Within GGA-PBEsol, Cu2SeTe in P-6m2 (-0.8% uniaxial strain parallel to [0001]) is found to have a minimum optical phonon frequency ω_min at the Γ point (imaginary modes negative) of 87.38 1/cm.